## gaseous LaEt2(OH)⁺, doublet, rearranged, cation of: diethyl(hydroxo)lanthanum
ωB97X-D3(BJ) results
Hirshfeld charge on La: 1.02 e
Hirshfeld spin population on the La atom: 0.11